First-principles data

orthorhombic Cu2HgSiS4 (space group Pmn21) by HSE06 with independent particles → electronic dielectric constant ε∞ (HSE06, IPA) 6.47, HSE06 absorption coefficient at 248 nm 55.86 per μm
monoclinic Hg2BeTe3 (space group Cc) by r²SCANh → magnetic moment 0.00 μ_B/atom
triclinic Cu2ZnSiTe3S (space group P1) by r²SCAN+rVV10 → bulk modulus 65 GPa
cubic Er4Os7Ge6 (space group Im-3m) by r²SCAN → electrical resistivity at 300 K 109.7 μΩ cm